## a-InGaZnO4 (cooling rate 270 K/ps), O atom (bonded to 1 In, 1 Ga and 1 Zn at 1.80 to 2.13 Å), quenched, defect-free, sample ID 6
r²SCAN results
remark: such values missed their lab check; a learned potential made the glass
quadrupole coupling C_Q of ¹⁷O: 4.36 MHz
field-gradient asymmetry η: 0.07